Computed values

an isolated slab with 6 metal-atom layers built from bulk ferroelectric Pca21 Hf0.5Zr0.5O2 in the (010) orientation (polar axis c, Hf and Zr in alternate planes, with 1 × (O replaced by 2 Cl) on each face per 27 Å² cell) was studied in PBEsol on r²SCAN+rVV10 geometries (remark: not checked against measurements), where its specific surface energy (mean of both faces, relative to the crystal and free HCl and H2O at 0 K) equals 0.96 J/m2, its excess energy over the bulk monoclinic (P21/c) polymorph and free HCl and H2O molecules at 0 K equals 319.9 meV per cation, its parent-crystal ΔE vs. bulk monoclinic (P21/c) equals 55.2 meV per cation, its formation energy of the Cl-substituted slab from the clean slab and HCl with loss of H2O, per O replaced by 2 Cl (negative if favourable) equals -1.404 eV and its absolute value of the vacuum-level discontinuity across the film equals 0.00 eV.